Calculations on NbW3Mo6 [Amm2] with r2SCAN+SOC (remark: doubtful: it includes the strain energy of another functional's geometry) yield a formation energy referenced to the I4/mmm phases of W2Mo3 and Nb2Mo3 of -9.043 meV per atom.